Calculated properties

Compound  Symmetry  Theory  Remark  Formation energy [eV per atom]
Ba3LaNiO6 (barium lanthanum nickel oxide)  R-3c  PBE+U  -  -2.7
AlNbC2 (aluminum niobium carbide)  P3m1  DFT-PBE  doubtful: it includes the strain energy of another functional's geometry  0.1